DFT results

| crystal | space group | case | functional | remark | result |
|---|---|---|---|---|---|
| Ru3 Ti1 | No. 221 | with the lattice vectors of TiCo₃ | PET-OMat-S (machine-learned potential) | without LO-TO splitting | highest Γ-point phonon frequency 386 cm⁻¹ |
| Al1 Mg3 N3 | No. 123 | - | HSE06 | - | lowest ω_opt(Γ) (< 0 if imaginary) 135.2 cm⁻¹ |